First-principles data

compound, system, functional, energy of the activated complex relative to the reactant in the gas phase [eV]
Ru(acac)3* ⟶ Ru(CH3C(O)CHC(CH2)O)(acac)2* + H* over Ru(0001) at a precoverage of 15.7 Zn nm⁻², "1.59 nm² cell, acac: acetylacetonate", RPBE//rev-vdW-DF2, 3.38